## adatom-reconstructed clean Si(111)-2×2, reaction SiH2Cl2(g) → SiHCl2* + H* (dissociative adsorption; SiHCl2 goes to the Si adatom and H to the Si rest atom) at an adatom and the nearest rest atom (bare Si and bare Si), A = 1.54 nm² per surface cell
r2SCAN+rVV10 results
remark: not checked against measurements
adsorption energy prior to reaction, negative for binding: -0.38 eV
E(product) − E(separated reactants): -1.90 eV

## bare Mo(110), reaction BH3 → BH2* + H* (dissociative adsorption), 1.12 nm² cell
RPBE//r2SCAN+rVV10 results
remark: not checked against measurements
adsorption energy prior to reaction, negative for binding: -2.43 eV
E(product) − E(separated reactants): -2.33 eV
best-site reaction energy, separated reactants to product (best of the sites found): -2.63 eV

## α-cristobalite SiO2(101) with 4.9 single silanols per nm², reaction O-H* + NbCl5 → O-NbCl4* + HCl (first ligand exchange), 1.63 nm² cell
r2SCAN+rVV10 results
remark: not checked against measurements
adsorption energy prior to reaction (negative values indicate binding): -1.08 eV
reaction energy from separated reactants to separated products: -0.49 eV
energy of the separated products relative to the separated reactants for the best site identified: -0.55 eV
reaction energy ΔE_r before product desorption, referenced to the separated reactants: -0.97 eV
desorption energy of the gas-phase product: 0.48 eV

## clean (110) surface of GaAs, reaction SiMe3(NMe2) → SiMe3* + NMe2* (dissociative adsorption), A = 1.35 nm² per surface cell
rev-vdW-DF2//r2SCAN+rVV10 results
remark: not checked against measurements
adsorption energy prior to reaction, negative for binding: -0.81 eV
E(product) − E(separated reactants): -0.36 eV

## chlorine-covered germanium (111) surface, reaction SiH4(g) + Cl* → SiH3* + HCl(g) (exchange with a surface group; the two bonds swap partners) at a surface Ge atom, A = 1.25 nm² per surface cell
rev-vdW-DF2//r2SCAN+rVV10 results
remark: not checked against measurements
adsorption energy prior to reaction, negative for binding: -0.13 eV
reaction energy from separated reactants to separated products: 0.13 eV
energy of the adsorbed products relative to the separated reactants, before desorption: -0.04 eV
desorption energy of the gaseous product: 0.17 eV

## Cl-covered Si(001)-2×1, reaction SiCl2(g) + Cl* → SiCl3* (insertion in a surface bond) at a surface Ge atom next to Ge, 2.36 nm² cell
RPBE//r2SCAN+rVV10 results
remark: not checked against measurements
adsorption energy prior to reaction, negative for binding: 0.15 eV
E(product) − E(separated reactants): -0.64 eV